First-principles data

- YAl3N4 (Cm), Ag on Al's site, an ordered alloy, on the 2a site with 4 N neighbours at a mean 1.96 Å: DFT-HSE06 free-to-bound emission linewidth at room temperature (electron capture in charge state -1) 0.49 eV
- ferroelectric LiTaO3 (R3c), Ag on Ta's site: DFT-HSE06 free-to-bound emission linewidth at room temperature (electron capture in charge state -2) 0.72 eV
- tetragonal F₂Mg, vanadium on the Mg site: DD-RSH-CAM (remark: this method missed its lab check on levels) photoluminescence linewidth at room temperature for recombination of a valence-band hole with the defect in charge state 0 0.90 eV
- ordered Mg₀.₅Zn₀.₅O (Pmc2₁), Pd on the Zn site (PdZn), alloy with ordered site occupancies: DFT-HSE06 free-to-bound emission linewidth at room temperature (electron capture in charge state +1) 0.64 eV
- rutile GeO₂, Sc on the Ge site (ScGe): DD-RSH-CAM (remark: a charge may not be stable; this method missed its lab check on levels) free-to-bound emission linewidth at room temperature (electron capture in charge state 0) 0.79 eV
- CaF₂ (Fm-3m), Rh on the Ca site (RhCa): DD-RSH-CAM photoluminescence linewidth at room temperature for recombination of a valence-band hole with the defect in charge state -1 0.86 eV
- α-MoO₃, Al interstitial (Alᵢ): DD-RSH-CAM (remark: a lower state may be missing; a less sure level; this method missed its lab check on levels) photoluminescence linewidth at room temperature for recombination of a valence-band hole with the defect in charge state +2 0.67 eV
- 1T-HfS₂, Co interstitial (Coᵢ): DFT-HSE06 (remark: a lower state may be missing; this method missed its lab check on levels) photoluminescence linewidth at room temperature for recombination of a valence-band hole with the defect in charge state +1 0.37 eV
- ordered AlSb₀.₇₅As₀.₂₅ (P-43m), C on the Al site (CAl), alloy with ordered site occupancies: DD-RSH-CAM (remark: this method missed its lab check on levels) photoluminescence linewidth at room temperature for recombination of a valence-band hole with the defect in charge state 0 0.22 eV
- zeta-Nb₂O₅, Rh on the Nb site (RhNb): DFT-HSE06 (remark: a charge may not be stable) free-to-bound emission linewidth at room temperature (electron capture in charge state -1) 0.68 eV
- rhombohedral LaAlO3 (R-3c), Mo on Al's site: DD-RSH-CAM free-to-bound emission linewidth at room temperature (electron capture in charge state +2) 0.76 eV
- ordered In₀.₂₅Al₀.₇₅As (P-43m), Pt on the Al site (PtAl), alloy with ordered site occupancies: DD-RSH-CAM free-to-bound emission linewidth at room temperature (electron capture in charge state 0) 0.23 eV
- ZnInGaO4 (R3m), K on Ga's site: DD-RSH-CAM free-to-bound emission linewidth at room temperature (electron capture in charge state 0) 0.64 eV
- ordered Ga₀.₅Al₀.₅Sb (P-4m2), P on the Ga site (PGa), alloy with ordered site occupancies: DFT-HSE06 photoluminescence linewidth at room temperature for recombination of a valence-band hole with the defect in charge state 0 0.17 eV
- rhombohedral BaTiO3 (R3m), interstitial Ru: DD-RSH-CAM (remark: a lower state may be missing; this method missed its lab check on levels) photoluminescence linewidth at room temperature for recombination of a valence-band hole with the defect in charge state +2 0.70 eV
- ordered Ga₀.₁₂₅Al₀.₈₇₅N (Cm), Mn on the Al site (MnAl), chemically ordered alloy, 4b site, 4 N neighbors, mean bond length 1.89 Å: DD-RSH-CAM (remark: this method missed its lab check on levels) free-to-bound emission linewidth at room temperature (electron capture in charge state 0) 0.67 eV